First-principles data

compound; system; method; remark; reaction energy (from the separated reactants to the adsorbed products) [eV]
methylated amorphous SiO2 (a model of SiOCH), with 2.8 Si-CH3 and 1.4 OH per nm², carrying the product of O-H* + Mo(PhEt)2 → O-Mo(PhEt)(PhEt·H)*; reaction Mo(PhEt)(PhEt·H)* + H2 → MoH(PhEt)(PhEt·H)* + H* (with that H on an atom that held the fragment), 1.45 nm² cell; HSE06-D3(BJ)//r2SCAN+rVV10; "not checked against measurements; a product has no bond to the surface, and might desorb; one patch of a glass that a learned potential made; other bonds change too; the precursor's own reaction is doubtful; the slab may have a lower form"; -0.37